First-principles data

revPBE+D3(BJ) predicts that an As(S) center (site 2 of 3) in Sn2S3Se (P3m1) (under +1% of biaxial strain in the (0001) plane, 1 in 12) (remark: doubtful) has a net spin magnetization integrated over the cell of 0.109 μB and a maximum local spin moment of 0.021 μB.
HSEsol gives a Ta(Zr) center (site 1 of 2) in a sheet of Zr2N2ClBr (1 in 8) (remark: doubtful) a net spin magnetization integrated over the cell of 0.500 μB and a maximum local spin moment of 0.066 μB.
DFT-PBEsol gives Sb substituting for Si in La2SiO5 (P21/c) (1 in 4) a net spin magnetization integrated over the cell of 1 μB and a maximum local spin moment of 0.231 μB.
TPSS gives a Ta(Fe)^× center in TaFeSb (I-4m2) (under -0.5% of biaxial strain in the (001) plane (on the ordered crystal's own axes), 24-atom cell) (remark: doubtful: the moment doesn't fit the electron count, so bands are partly filled on this k-mesh) a net spin magnetization integrated over the cell of 1.222 μB and a maximum local spin moment of 0.290 μB.
DFT (r2SCAN) gives a V(Si)^× center (site 1 of 2) in kyanite (Al2SiO5) (P-1) (32-atom cell) a net spin magnetization integrated over the cell of 4 μB.
DFT-PBE predicts that a V(N)^× center (next to 1 Ge and 2 Si) in Ge3Si3N8 (P-6) (28-atom cell) (remark: doubtful) has a net spin magnetization integrated over the cell of 0.390 μB and a maximum local spin moment of 0.024 μB.
DFT-PBE gives a V(Zn)^× center in defect chalcopyrite zinc indium selenide (under -1% of biaxial strain in the (001) plane, 35-atom cell) (remark: doubtful: the moment doesn't fit the electron count, so bands are partly filled on this k-mesh) a net spin magnetization integrated over the cell of 1.501 μB and a maximum local spin moment of 0.180 μB.
DFT (r2SCAN) predicts that a V(Sn)^× center in Hf2SnSiO8 (I-4m2) (48-atom cell) has a net spin magnetization integrated over the cell of 4 μB and a maximum local spin moment of 0.734 μB.
PBE+D3(BJ) predicts that Cu substituting for Mn in MnCl2 (Ccce) (1 in 8) has a net spin magnetization integrated over the cell of 4 μB and a maximum local spin moment of 4.245 μB.
DFT-PBEsol predicts that a Cu(Co) center (4-fold site) in Co5O8 (F-43m) (1 in 10) has a net spin magnetization integrated over the cell of 7.982 μB and a maximum local spin moment of 2.525 μB.
DFT-PBE predicts that Pt substituting for Fe (8-fold site) in Fe5Rh4Co (P4/m) (20% Pt) has a net spin magnetization integrated over the cell of 17.41 μB and a maximum local spin moment of 3.043 μB.
r2SCAN+rVV10 gives a V(F)^× center (site 3 of 4) in Na4CuPdF8 (P-1) (28-atom cell) a net spin magnetization integrated over the cell of 3 μB and a maximum local spin moment of 0.762 μB.
DFT-PBEsol gives a Cd(In) center in ScInN2 (P4/mmm) (1 in 8) (remark: doubtful) a net spin magnetization integrated over the cell of 0.158 μB and a maximum local spin moment of 0.018 μB.
DFT-PBEsol gives an Al(i)^× center in ScAl3C3 (P6_3/mmc) (42-atom cell) (remark: doubtful) a net spin magnetization integrated over the cell of 0.105 μB and a maximum local spin moment of 0.016 μB.
DFT-PBE gives P substituting for Se in wurtzite CdSe (P63mc) (1 in 18) (remark: doubtful) a net spin magnetization integrated over the cell of 0.161 μB and a maximum local spin moment of 0.050 μB.
DFT (LDA) gives a neutral Zr vacancy in monoclinic ZrO2 (P21/c) (24-atom cell) a net spin magnetization integrated over the cell of 4 μB and a maximum local spin moment of 0.823 μB.
DFT-PBE predicts that a Sb(Pb) center in PbB2SiO6 (R-3) (1 in 4) has a net spin magnetization integrated over the cell of 0.997 μB and a maximum local spin moment of 0.374 μB.
PW91 predicts that a neutral Cd vacancy (site 5 of 6) in Cd6SSe5 (P3m1) (36-atom cell) (remark: doubtful: the moment doesn't fit the electron count, so bands are partly filled on this k-mesh) has a net spin magnetization integrated over the cell of 1.233 μB and a maximum local spin moment of 0.123 μB.
BLYP predicts that an O(i)^× center in Mn2ZrTiO6 (R3) (40-atom cell) has a net spin magnetization integrated over the cell of 0.000 μB and a maximum local spin moment of 4.421 μB.
DFT (LDA) gives an In(Mg) center in rutile magnesium difluoride (P4_2/mnm) (1 in 8) (remark: doubtful) a net spin magnetization integrated over the cell of 0.000 μB and a maximum local spin moment of 0.000 μB.
SCAN gives a H(i)^× center in silicon(IV) oxide (P1) (24-atom cell) a net spin magnetization integrated over the cell of 1 μB and a maximum local spin moment of 0.379 μB.
DFT-PBE gives a V(Si)^× center (next to 3 Ge and 1 Si) in GeSi3 (P3m1) (36-atom cell) (remark: doubtful) a net spin magnetization integrated over the cell of 0.500 μB and a maximum local spin moment of 0.102 μB.
DFT-PBE gives a neutral N vacancy (site 1 of 3) in GaAl5N6 (P31m) (36-atom cell) a net spin magnetization integrated over the cell of 0.999 μB and a maximum local spin moment of 0.043 μB.
DFT-PBE predicts that a V(Sc)^× center in FeScO3 (R32) (40-atom cell) has a net spin magnetization integrated over the cell of 3 μB and a maximum local spin moment of 3.965 μB.
RPBE predicts that a V(Ga)^× center (site 3 of 3) in GaAlP2 (Pm) (24-atom cell) (remark: doubtful) has a net spin magnetization integrated over the cell of 0.026 μB and a maximum local spin moment of 0.006 μB.
rev-vdW-DF2 predicts that a V(O)^× center in chromium(III) oxide chloride (Pmmn) (24-atom cell) has a net spin magnetization integrated over the cell of 24 μB and a maximum local spin moment of 2.853 μB.
hybrid DFT (HSE06) predicts that a Cu(i)^× center in diamond cubic elemental silicon (32-atom cell) (remark: doubtful) has a net spin magnetization integrated over the cell of 0.494 μB and a maximum local spin moment of 0.005 μB.
DFT (r2SCAN) predicts that a V(Cd)^× center in sphalerite-type cadmium(II) telluride (32-atom cell) (remark: doubtful) has a net spin magnetization integrated over the cell of 0.236 μB and a maximum local spin moment of 0.023 μB.
DFT (r2SCAN) gives a P(i)^× center in gallium monophosphide (R-3m) (28-atom cell) a net spin magnetization integrated over the cell of 1 μB and a maximum local spin moment of 0.164 μB.
DFT-PBE predicts that a neutral H interstitial in HfTiO4 (I-4m2) (30-atom cell) has a net spin magnetization integrated over the cell of 1 μB.
PBE+D3(BJ) gives a V(Al)^× center (next to 1 Al and 3 Se) in Al2SeS (R3m) (28-atom cell) (remark: doubtful: the moment doesn't fit the electron count, so bands are partly filled on this k-mesh) a net spin magnetization integrated over the cell of 0.582 μB and a maximum local spin moment of 0.021 μB.
PW91 gives an As(S) center (7-fold site) in K6ZnS4 (P6_3mc) (12.5% As) a net spin magnetization integrated over the cell of 1 μB and a maximum local spin moment of 0.653 μB.